Simulation summary

interstitial hydrogen close to the interface of a-SiO₂ on 1L MoS₂, 0.4 Å on the monolayer MoS₂ side of interface 2, bonded to 1 oxygen at charge +1 but to 1 sulfur at charge -1 | HISS (remark: one site in one model; the same calculation in HSE06 missed its lab check) | (+1/-1) charge transition level above the VBM of monolayer MoS₂ 2.04 eV